DFT results

Formula; Case; Theory; Remark; Energy of the transition state relative to the neutral passivated site alone and H2O in the gas [eV]
a Si dangling bond (backed by two Si and one Ge) near the interface of HfO2/SiO2 on Si0.75Ge0.25(001) strained to Si; 0.4 Å into the Si0.75Ge0.25 from interface 1, the upper (001) face of Si0.75Ge0.25 against SiO2, total charge 0, reaction: Si-H + H2O → Si-OH + H2; r²SCAN+rVV10; "one path at one site in one model; more than one step, with one saddle converged; not checked against measurements"; 1.11